gas-phase dissociative ionization e⁻ + GaH3(OMe2) → GaH2(OMe2) + H⁺ + 2 e⁻ / ωB97M-V//ωB97X-D3(BJ) (remark: not checked against measurements) / 0 K thermochemical limit for the reaction: 16.98 eV
DEA reaction of an isolated Co(OH) molecule yielding Co⁻ and neutral OH / ωB97M-V//ωB97X-D3(BJ) (remark: not checked against measurements; spin-contaminated) / 0 K thermochemical limit for the reaction: 2.76 eV
gas-phase dissociative electron attachment e⁻ + ZrF(NMe2)2 → ZrF(NMe2)⁻ + NMe2 / r²SCAN-D4//ωB97X-D3(BJ) (remark: not checked against measurements) / 0 K thermochemical limit for the reaction: 3.30 eV
gas-phase dissociative electron attachment e⁻ + VEtCl3 → VEtCl2 + Cl⁻ / B2GP-PLYP-D3(BJ)//ωB97X-D3(BJ) (remark: not checked against measurements; spin-contaminated) / 0 K thermochemical limit for the reaction: -0.18 eV
gas-phase CF3⁺ production via e⁻ + CF3COF → CF3⁺ + FCO + 2e⁻, parent molecule: trifluoroacetyl fluoride / PBE0-D3(BJ)//ωB97X-D3(BJ) / 0 K thermochemical limit for the reaction: 12.77 eV
gas-phase ion-pair formation e⁻ + WCp2H2 → WCp2H⁺ + H⁻ + e⁻ / PBE0-D3(BJ)//ωB97X-D3(BJ) (remark: not checked against measurements) / 0 K thermochemical limit for the reaction: 8.32 eV
the gas-phase dissociative ionization e⁻ + MnBr(CO)3 → MnBr(CO)2 + CO⁺ + 2 e⁻ / r²SCAN-D4//ωB97X-D3(BJ) (remark: not checked against measurements) / 0 K thermochemical limit for the reaction: 15.49 eV
the gas-phase dissociative ionization e⁻ + SbH2(SH) → SbH2 + SH⁺ + 2 e⁻ / B2GP-PLYP-D3(BJ)//ωB97X-D3(BJ) (remark: not checked against measurements) / 0 K thermochemical limit for the reaction: 12.76 eV
electron-induced dipolar dissociation of gaseous WOBr2 into Br⁻ and WOBr⁺ / B2GP-PLYP-D3(BJ)//ωB97X-D3(BJ) (remark: not checked against measurements; a ground state's spin is unsure) / 0 K thermochemical limit for the reaction: 9.18 eV
gas-phase electron-impact dissociative ionization Pt(OAc) + e⁻ → OAc⁺ (rearranged) + Pt + 2e⁻ / B2GP-PLYP-D3(BJ)//ωB97X-D3(BJ) (remark: not checked against measurements; a ground state's spin is unsure) / 0 K thermochemical limit for the reaction: 10.54 eV
gas-phase dissociative electron attachment e⁻ + InMe(dmae) → InMe⁻ + dmae, dmae: 2-dimethylaminoethoxo / B2GP-PLYP-D3(BJ)//ωB97X-D3(BJ) (remark: not checked against measurements) / 0 K thermochemical limit for the reaction: 2.40 eV
the gas-phase dissociative electron attachment e⁻ + SiHF2 → SiHF⁻ + F / B2GP-PLYP-D3(BJ)//ωB97X-D3(BJ) (remark: not checked against measurements) / 0 K thermochemical limit for the reaction: 4.56 eV